Computed values

We ran r2SCAN+rVV10 on K3NaZn12O14 (Pm) and found that its crystal density is 4.96 g/cm³, its energy above the convex hull of competing phases is 20 meV per atom and its cohesive energy is 3.75 eV atom⁻¹. When Ga2Ta3C2 (P-3m1, no. 164) is calculated with r²SCAN, the theoretical band-gap energy is 0.0 eV. When CsTeO2F (Cm) is calculated with HSE, the theoretical lowest direct bandgap is 3.25 eV and the bandgap calculated with spin–orbit coupling (SOC) is 3.25 eV. We ran r²SCAN on Bi16Cu4Ni14Mg5Li6(0001) surface (R-3m, no. 166) (remark: on (0001), nearest to Ni) and found that its r²SCAN barrier height E_b for dissociative chemisorption of gaseous H2 is 0.92 eV. We ran r2SCAN+rVV10 on Al5Ir8MgK2Ge2 (I4/mmm, no. 139) and found that its heat of formation is -0.7 eV atom⁻¹. We ran r²SCAN on Hf5AuB8Bi (P3m1) and found that its G is 88 GPa and its Young's modulus of elasticity is 226 GPa. We ran HSE on calcium metaborate (Pbcn, no. 60) and found that its theoretical band-gap energy is 7.2 eV. We ran r²SCAN on Hf12N13 (R-3) and found that its heat of formation is -1.9 eV atom⁻¹. When SnZnLi2Se2S2(100) surface (P21, no. 4) is calculated with r²SCAN, the surface energy σ is 0.3 J/m^2. When AsS3(110) surface (I213, no. 199) is calculated with r2SCAN+rVV10, the surface energy σ is 0.4 J/m^2. We ran r²SCAN on Hf9N8Te8 (Pm, no. 6) and found that its atomic volume is 23 Å³ per atom. When TiSc2N3 (P4/nmm, no. 129) is calculated with r²SCAN, the net spin moment is 0.0 Bohr magnetons per atom. We ran r²SCAN on Ta9S (P4/nmm) and found that its bulk modulus B_0 is 105 GPa. We ran r²SCAN on GdNaCs2HF5(111) surface (Amm2, no. 38) and found that its surface energy σ is 0.4 J/m^2. We ran r2SCAN+rVV10 on SnCaTe2(0001) surface (P-3m1, no. 164) (alternative termination) and found that its surface energy σ is 0.4 J/m^2. We ran r²SCAN on Ni4CsP3 (P4/mmm, no. 123) and found that its theoretical band-gap energy is 0.0 eV. We ran r2SCAN+U on NiAlO5As (Pnma, no. 62) and found that its net spin moment is 0.0 Bohr magnetons per atom. When AlBeAgTe3 (Cc, no. 9) is calculated with HSE, the theoretical lowest direct bandgap is 2.11 eV. When cesium hexafluoroantimonate (R-3, no. 148) is calculated with r²SCAN, the crystal density is 4.23 g/cm³ and the energy above the convex hull of competing phases is -101 meV per atom. We ran r²SCAN on the (001) surface of Nb4N5 (I4/m) (remark: on (001), next to N and Nb) and found that its kinetic barrier to dissociation of surface-bound H2 with the r2SCAN meta-GGA is 0.61 eV, its r²SCAN barrier height E_b for dissociative chemisorption of gaseous H2 is 0.43 eV, its r2SCAN dissociative adsorption energy of H2 (adjacent fragments) is -0.21 eV and its r2SCAN saddle-point energy for H2 dissociation is 0.43 eV. We ran r2SCAN+rVV10 on OsSiS (Pmn21, no. 31) and found that its G is 138 GPa and its Young's modulus of elasticity is 334 GPa. We ran a learned potential, on a structure that the potential relaxed and DFT didn't on Sr3CdB8O16 (P63) and found that its MLIP-relaxed volume (no DFT relaxation) is 9.40 Å³ per atom, its energy of formation ΔE_f from a machine-learned interatomic potential at the geometry optimized with that potential rather than DFT is -2.843 eV atom⁻¹ and its ML-potential decomposition energy (negative if stable, structure relaxed by the potential and not by DFT) is 60 meV per atom. When an O_{i} center in gamma-tristrontium tungstate is calculated with r²SCAN, the O–host binding energy for a single guest atom is 0.18 eV, the effective volume of one added oxygen atom is 11.1 Å³ and the net cell magnetic moment change ΔM for one added O atom is 0.00 μ_B. When the (0001) surface of Ir6InSn2B3 (P-62m) is calculated with r²SCAN, the DFT-r2SCAN adsorption energy of atomic hydrogen is -0.59 eV, the DFT-r2SCAN adsorption energy of atomic sulfur is -1.98 eV and the r2SCAN-calculated ΔΔE_ads(H − S) is 1.38 eV. We ran r²SCAN on Ti2ClF7 (C2/c, no. 15) and found that its atomic volume is 20 Å³ per atom. When Cu11Ni4Co (R-3m, no. 166) is calculated with r²SCAN, the atomic volume is 11 Å³ per atom. We ran RPA, on RPBE's structures on the (10-10) surface of RhAuSn2 (P-3m1) (sites: 2) and found that its RPA adsorption energy of CO is -0.61 eV. When alpha-copper(II) orthovanadate (P-1, no. 2) is calculated with r2SCAN+U+rVV10, the theoretical lowest direct bandgap is 1.90 eV. When Sc8Rb3S12 (P-3m1, no. 164) is calculated with r2SCAN+rVV10, the net spin moment is 0.0 Bohr magnetons per atom. We ran HSE06, as a correction to r2SCAN+rVV10 on MnGeO4(110) surface (Pbcn, no. 60) and found that its ionization energy I from DFT-HSE06 is 9.17 eV and its HSE06 electron affinity of the most stable surface is 5.50 eV. We ran HSE on Sr2MgCl6 (P-3) and found that its theoretical band-gap energy is 6.5 eV. We ran r²SCAN on B37N35(010) surface (Cm, no. 8) and found that its surface energy σ is 6.1 J/m^2.